r2SCAN+rVV10//rev-vdW-DF2 predicts that the reaction Al(N(CH3)2)(CH3)2* → Al(N(CH3)2)(CH3)* + CH3* on Mo(110) (remark: the same calculation in rev-vdW-DF2 missed its lab check; no saddle, as the path falls straight to the products; the top lies below the separated reactants or products) has a barrier along the proposed path, relative to the adsorbed reactant of -0.07 eV and a highest energy on the proposed pathway, relative to the vapor-phase reactant of -2.83 eV.